First-principles data

rhombohedral AuCoS2 (R-3m) was studied in LDA+U (remark: doubtful: the gap is so narrow that the bands may be inverted), where its m_h* (harmonic average over directions) equals 0.677 m₀.